Relaxed structures from a DFT study of an O vacancy near the interface of orthorhombic HfO2(100) on amorphous SiO2

They can include metastable forms and reference structures, such as a clean host or a free molecule. Learned potentials proposed many of the starting structures, and made any amorphous part.

A periodic cell (Hf100O347Si74), relaxed in HSE06:
521
Lattice="11.312 11.2991 0 -11.2096 11.2991 0 0 0 25.829" pbc="T T T"
O 0.665 1.236 0.036
O -1.609 7.968 0.035
O 2.894 6.083 0.124
O -0.069 10.166 0.084
O 2.943 17.258 0.142
O -0.082 21.547 0.051
O -6.276 7.574 0.166
O 4.962 7.675 0.227
O -4.006 8.857 0.229
O -4.531 12.361 0.163
O 6.776 12.397 0.161
O 0.342 6.734 0.303
O 7.262 8.87 0.269
O -8.809 10.778 0.338
O -1.957 13.197 0.308
O 9.338 13.24 0.276
O 0.406 18.072 0.31
O 2.461 10.926 0.394
O 4.925 15.423 0.381
O -6.328 15.501 0.418
Hf 1.132 4.893 0.815
Hf -7.709 9.109 0.889
Hf 2.434 13.118 0.935
Hf -2.16 15.412 0.94
Hf 1.127 16.244 0.943
Hf -2.186 4.145 0.951
Hf 3.564 9.295 1.068
Hf -0.007 8.512 1.239
Hf 0.017 19.882 1.191
Hf 4.59 5.908 1.298
Hf -4.509 10.665 1.275
Hf 6.79 10.694 1.259
Hf 5.929 14.085 1.344
Hf 4.681 17.112 1.299
Hf -3.083 7.393 1.397
Hf -0.803 11.885 1.424
Hf 10.434 11.924 1.424
Hf -8.643 12.755 1.36
Hf -5.387 14.116 1.353
Hf -3.029 18.681 1.392
O -2.545 10.736 1.761
O 8.736 10.726 1.759
O 4.258 12.917 1.783
O -0.364 15.018 1.847
O -0.375 3.777 1.852
O -4.716 6.206 1.882
O 1.877 8.46 1.879
O -4.666 17.515 1.883
O 1.907 19.787 1.874
O 2.051 3.25 2.432
O -6.042 10.114 2.413
O 5.288 10.056 2.386
O 0.973 12.392 2.44
O -3.558 14.644 2.414
O 7.687 14.645 2.417
O 2.045 14.694 2.42
O 0.79 1.098 2.521
O -1.349 19.213 2.542
O 3.103 5.537 2.593
O -2.424 5.608 2.578
O 4.152 7.847 2.64
O -7.122 7.881 2.585
O -1.439 7.929 2.572
O -2.364 16.9 2.568
O 3.22 16.875 2.634
O -0.293 10.188 2.685
O 6.491 12.324 2.724
O -4.756 12.368 2.719
O -0.238 21.485 2.675
O -3.844 8.716 2.934
O -8.318 11.216 2.901
O 0.755 17.467 2.931
O 0.677 6.258 2.981
O 7.464 8.661 2.978
O 3.003 10.705 3.035
O -5.931 15.346 3.017
O 5.307 15.365 2.98
O -1.547 1.682 3.096
O -1.446 12.93 3.104
Hf 0.22 2.874 3.6
Hf -4.241 5.116 3.639
Hf 2.388 7.301 3.601
Hf 4.62 11.821 3.599
Hf 0.296 14.142 3.596
Hf -4.182 16.414 3.63
Hf 2.452 18.609 3.586
Hf -2.052 9.687 3.705
Hf 9.213 9.671 3.701
Hf -6.533 11.914 3.659
Hf -5.663 8.589 3.937
Hf 3.412 4.059 3.983
Hf -1.02 6.311 4.021
Hf 5.62 8.563 3.954
Hf 1.245 10.845 3.975
Hf -10.052 10.891 4.001
Hf -3.28 13.139 4.004
Hf 7.945 13.128 4.016
Hf 3.448 15.374 4
Hf -0.959 17.59 4.005
O -0.981 4.256 4.526
O -5.474 6.531 4.463
O 5.804 6.518 4.482
O 1.248 8.774 4.508
O -3.213 11.088 4.526
O 8.063 11.08 4.528
O -7.657 13.335 4.542
O 3.535 13.291 4.457
O -0.912 15.54 4.515
O 1.335 20.107 4.485
O 0.488 1.318 5.041
O -6.247 10.331 5.008
O 5.044 10.33 5.007
O 0.555 12.597 5.011
O -3.944 14.873 5.043
O 7.301 14.875 5.046
O -1.677 19.392 5.035
O 2.739 5.819 5.09
O -1.753 8.101 5.05
O 2.781 17.122 5.09
O 1.651 3.56 5.195
O -2.858 5.827 5.205
O -7.355 8.071 5.212
O 3.926 8.069 5.243
O -0.605 10.357 5.248
O 1.71 14.853 5.201
O -2.778 17.123 5.197
O -0.541 21.664 5.244
O -5.059 12.611 5.31
O 6.191 12.609 5.31
O 0.15 6.535 5.741
O -4.351 8.816 5.653
O 6.925 8.812 5.667
O -8.802 11.078 5.685
O 2.453 11.069 5.713
O -2.084 13.344 5.746
O -6.555 15.582 5.712
O 4.698 15.571 5.697
O 0.231 17.842 5.702
O 9.161 13.345 5.754
Hf 4.595 17.641 6.244
Hf 0.117 19.917 6.241
Hf -2.207 4.092 6.28
Hf 4.545 6.336 6.257
Hf 0.061 8.617 6.253
Hf -4.442 10.863 6.27
Hf 6.815 10.867 6.261
Hf -8.924 13.128 6.269
Hf 2.336 13.109 6.257
Hf -2.153 15.388 6.277
Hf 1.343 5.134 6.638
Hf -3.195 7.421 6.579
Hf -7.641 9.659 6.594
Hf 3.625 9.653 6.596
Hf -0.898 11.946 6.594
Hf 10.354 11.955 6.61
Hf 5.869 14.186 6.646
Hf 1.398 16.43 6.636
Hf -3.136 18.714 6.578
Hf -5.398 14.195 6.65
O -4.88 6.228 7.101
O 1.899 8.543 7.131
O -4.821 17.53 7.108
O 1.952 19.84 7.117
O -0.377 3.975 7.163
O -2.634 10.809 7.161
O 8.629 10.807 7.162
O -7.112 13.064 7.202
O 4.149 13.059 7.18
O -0.323 15.282 7.157
O 0.823 1.149 7.588
O -1.413 7.95 7.628
O -5.884 10.222 7.629
O 5.382 10.218 7.628
O 0.868 12.452 7.571
O -1.352 19.247 7.615
O 3.127 5.662 7.668
O -3.618 14.745 7.695
O 7.645 14.743 7.699
O 3.183 16.96 7.658
O -2.529 5.685 7.812
O -7.01 7.962 7.822
O 4.25 7.962 7.842
O -0.276 10.192 7.796
O -2.474 16.981 7.811
O -0.222 21.489 7.794
O 1.973 3.397 7.906
O -4.724 12.47 7.945
O 6.537 12.472 7.941
O 2.024 14.695 7.9
O 0.758 6.251 8.339
O 7.493 8.544 8.319
O -3.776 8.556 8.311
O -8.206 10.794 8.35
O 0.809 17.556 8.325
O -1.529 1.756 8.414
O 3.061 10.795 8.359
O -1.481 13.058 8.409
O -5.983 15.264 8.413
O 5.279 15.26 8.405
Hf 2.541 18.711 8.847
Hf 0.177 2.886 8.926
Hf -4.349 5.21 8.883
Hf 2.489 7.411 8.857
Hf -2.076 9.713 8.855
Hf 9.183 9.712 8.853
Hf 4.765 11.948 8.926
Hf -6.498 11.952 8.932
Hf 0.227 14.184 8.917
Hf -4.298 16.513 8.887
Hf -10.052 10.8 9.13
Hf 1.213 10.791 9.127
Hf -1.098 6.409 9.162
Hf -1.047 17.706 9.157
Hf 3.405 4.034 9.335
Hf -5.593 8.684 9.268
Hf 5.672 8.681 9.271
Hf -3.32 13.23 9.324
Hf 7.94 13.227 9.326
Hf 3.457 15.329 9.323
O 1.199 8.741 9.641
O 1.256 20.045 9.633
O -5.588 6.593 9.668
O 5.668 6.589 9.675
O -0.989 4.342 9.813
O -0.943 15.642 9.804
O -3.025 11.231 9.943
O 8.232 11.227 9.936
O -7.702 13.264 9.976
O 3.565 13.263 9.966
O 0.618 1.233 10.094
O 0.684 12.53 10.073
O 2.717 5.826 10.237
O -1.708 8.149 10.209
O -6.13 10.443 10.223
O 5.144 10.446 10.217
O 2.771 17.124 10.223
O -1.652 19.446 10.206
O -0.602 10.353 10.328
O -0.551 21.651 10.329
O -2.887 5.96 10.368
O -3.945 15.012 10.38
O 7.321 15.012 10.38
O -2.837 17.262 10.369
O -7.397 8.176 10.501
O 3.865 8.181 10.517
O 1.592 3.543 10.604
O -5.06 12.761 10.591
O 6.206 12.762 10.588
O 1.644 14.841 10.588
O -4.297 8.93 10.935
O 6.97 8.929 10.94
O -0.006 6.551 10.998
O -6.584 15.6 11.037
O 4.683 15.599 11.024
O 0.051 17.852 10.986
O -2.159 2.209 11.128
O -9.011 10.826 11.094
O 2.245 10.819 11.094
O -2.112 13.511 11.128
Hf 4.437 6.394 11.421
Hf 0.116 8.646 11.412
Hf 4.492 17.687 11.408
Hf 0.171 19.943 11.404
Hf -2.256 4.267 11.467
Hf -9.054 12.859 11.493
Hf 2.211 12.854 11.479
Hf -2.21 15.57 11.464
Hf -4.564 10.935 11.636
Hf 6.707 10.934 11.632
Hf -1.281 11.716 11.646
Hf 9.997 11.72 11.652
Hf 1.221 5.266 11.838
Hf -3.065 7.541 11.811
Hf 1.28 16.565 11.818
Hf -3.011 18.843 11.817
O -4.903 6.333 12.132
O 6.357 6.348 12.136
Hf -5.327 14.348 12.082
Hf 5.94 14.347 12.073
O 1.804 8.22 12.277
Hf -7.928 9.475 12.271
Hf 3.325 9.48 12.289
O 1.863 19.513 12.263
O -0.451 3.983 12.504
O -0.394 15.29 12.47
O 0.278 1.488 12.598
O -2.839 11.057 12.562
O 8.435 11.054 12.556
O 0.327 12.785 12.568
O 2.998 5.804 12.809
O 3.058 17.089 12.796
O -2.502 5.793 12.949
O -1.399 8.162 12.851
O -0.317 10.295 12.899
O -7.756 12.307 12.936
O 3.51 12.292 12.921
O -1.339 19.462 12.853
O -0.247 21.59 12.9
O -6.104 10.36 13.037
O 5.164 10.355 13.035
O -2.453 17.091 12.956
O -6.656 7.714 13.131
O 4.601 7.721 13.146
O -5.144 12.566 13.093
O 6.125 12.563 13.087
O 1.947 14.566 13.22
O -3.76 15.096 13.189
O 7.508 15.091 13.187
O 1.894 3.275 13.252
Si 0.281 2.873 13.406
Si 0.332 14.174 13.365
Si -5.177 7.198 13.543
Si 6.083 7.21 13.549
O -3.995 8.243 13.514
O 7.273 8.249 13.522
O 4.583 14.706 13.547
O -6.676 14.716 13.566
Si -6.439 11.81 13.746
Si 4.829 11.807 13.737
O 0.856 17.13 13.743
O 0.798 5.836 13.762
Si -0.959 9.26 13.985
Si -0.885 20.554 13.986
Si -3.453 5.136 14.11
O -8.535 9.838 14.148
Si -3.413 16.44 14.114
O 2.715 9.847 14.164
Si 2.276 6.117 14.302
Si 3.211 14.788 14.346
Si 2.333 17.399 14.286
Si 3.164 3.505 14.369
O -4.786 5.985 14.59
O -4.745 17.291 14.591
O 0.31 8.718 14.806
O -0.218 13.988 14.818
O 0.384 19.998 14.798
O -0.251 2.672 14.868
O -2.101 9.579 15.084
O 9.205 9.587 15.103
O 2.938 16.161 15.139
Si 1.955 20.198 15.149
O 2.894 4.884 15.154
O 2.531 7.431 15.179
Si 1.88 8.919 15.167
O 2.608 18.711 15.158
O -2.554 4.959 15.437
O -6.463 11.957 15.374
O 4.801 11.953 15.364
O 2.9 13.624 15.43
O -8.345 13.651 15.469
O -2.532 16.266 15.452
O 0.431 11.592 15.913
O -10.805 11.596 15.99
Si -0.16 13.068 16.141
Si -0.218 1.762 16.201
Si 4.134 13.099 16.327
O -1.772 7.332 16.405
Si -7.111 13.103 16.352
O -1.71 18.629 16.423
O -6.139 14.403 16.539
O 5.085 14.418 16.494
Si -2.088 8.918 16.577
O -1.703 12.875 16.561
O 9.545 12.853 16.608
Si -1.99 20.221 16.593
Si -1.863 5.748 16.684
O 1.789 9.534 16.686
Si -1.817 17.044 16.691
O 1.883 20.798 16.671
O -0.412 16.306 17.01
O -0.468 5.012 17.058
Si 0.539 10.473 17.107
Si 0.658 21.74 17.141
O 0.649 13.937 17.233
O 0.561 2.628 17.318
O -0.86 9.66 17.342
O -3.709 14.31 17.349
O 7.517 14.34 17.297
O -3.511 9.113 17.381
O 7.794 9.133 17.382
O -0.752 20.942 17.375
Si 6.054 14.852 17.709
O 3.705 12.664 17.836
Si -5.17 14.812 17.764
O -7.539 12.657 17.858
Si -2.476 13.434 17.855
Si 8.724 13.455 17.856
O -2.674 5.54 18.044
Si -0.202 3.807 18.125
Si -0.11 15.1 18.061
O 6.102 16.43 18.094
O -2.591 16.817 18.074
O -5.125 16.385 18.16
O -10.307 11.24 18.507
O 0.766 11.362 18.45
O -1.562 3.099 18.69
O -3.011 12.18 18.694
O 8.11 12.239 18.707
O -1.438 14.375 18.674
Si -4.227 8.864 18.839
Si -3.962 5.774 18.944
Si 7.126 8.878 18.86
O -5.64 13.956 19.05
O 5.569 14.029 19.009
Si -3.876 17.059 18.983
O -5.846 8.964 19.108
O 7.313 7.334 19.23
O 5.528 9.073 19.185
O -3.965 7.339 19.253
Si -6.957 13.07 19.334
Si 4.267 13.126 19.305
O 0.793 15.607 19.269
O 0.681 4.29 19.361
O 1.506 6.769 19.725
O 1.324 18.181 19.66
O 0.759 9.273 19.794
O -3.567 9.907 19.877
O 7.922 9.861 19.867
Si 0.357 10.817 19.917
Si -2.739 11.28 19.995
Si 8.533 11.345 19.978
Si 0.439 22.22 19.985
O 10.116 11.316 20.088
O -6.539 11.732 20.111
O 4.721 11.824 20.12
O 0.587 20.637 20.13
O -1.205 10.925 20.176
O -3.823 5.01 20.348
O 3.308 13.943 20.343
Si 1.241 16.707 20.324
Si 1.196 5.348 20.438
O -8.183 8.686 20.405
O -7.87 13.869 20.419
O -3.733 16.342 20.417
Si 1.65 8.171 20.515
O 3.183 8.68 20.48
Si -6.573 8.701 20.554
Si 4.786 8.78 20.618
Si 1.598 19.491 20.572
O 2.713 16.394 20.881
O 1.071 11.613 21.11
O -10.107 11.727 21.141
O 2.546 4.883 21.151
O 5.137 15.563 21.229
O -6.134 15.653 21.179
O -6.082 7.34 21.288
O 5.32 7.433 21.336
O 8.008 12.07 21.294
O -3.151 12.151 21.267
Si 3.604 15.168 21.397
Si 3.624 3.767 21.511
O 0.132 5.581 21.636
O -6.126 9.811 21.648
Si 6.653 15.856 21.644
O 0.241 16.76 21.605
O 5.159 9.928 21.702
Si -6.485 11.37 21.691
Si 4.743 11.476 21.705
Si -4.628 15.881 21.678
O 0.97 8.019 21.985
O 1.155 19.155 22.096
O -3.996 14.508 22.223
O 7.35 14.52 22.191
O -7.873 11.557 22.448
O 3.315 11.673 22.372
Si -3.944 12.918 22.405
Si 7.293 12.935 22.409
Si 1.739 11.877 22.542
O -5.422 12.281 22.485
O 5.77 12.418 22.52
Si -9.434 11.88 22.586
O -4.716 5.716 22.775
Si 0.415 6.704 22.778
Si -5.775 6.939 22.828
O -4.694 17.014 22.838
Si 0.508 17.834 22.793
Si 5.524 6.997 22.883
O 3.351 14.933 22.982
O 1.413 13.356 23.116
O -7.598 14.724 23.097
O 1.563 2.031 23.239
O 4.118 6.715 23.607
O 4.17 17.859 23.588
O -0.927 6.809 23.663
O -5.078 8.149 23.679
O 6.236 8.187 23.744
O -10.049 10.843 23.681
O 1.233 10.818 23.668
O -0.839 18.017 23.652
O 1.622 6.364 23.772
O -3.135 12.671 23.786
O 8.127 12.689 23.776
O 1.669 17.373 23.808
Si 2.512 14.102 24.092
Si 2.618 2.803 24.248
Si 2.849 7.01 24.604
Si 2.896 18.107 24.573
O 3.339 13.022 24.935
O 2.739 19.649 25.03
O 2.711 8.535 25.115
O 1.809 3.813 25.199
Si -1.129 6.434 25.242
Si -5.351 8.627 25.175
Si 5.897 8.69 25.221
Si -1.059 17.725 25.248
Si 1.149 11.017 25.25
Si -10.137 11.087 25.258
O -7.871 13.146 25.34
Si -3.33 13.199 25.273
Si 7.96 13.241 25.255
O -0.682 4.782 25.467
O 1.878 14.837 25.458
O -0.581 16.084 25.509
O -6.069 10.03 25.567
O 5.233 10.12 25.594
O -3.806 14.704 25.6
O 7.467 14.734 25.611
O 0.616 12.484 25.745
O -2.688 5.908 25.802
O -2.613 17.189 25.797
O -1.559 19.268 25.823
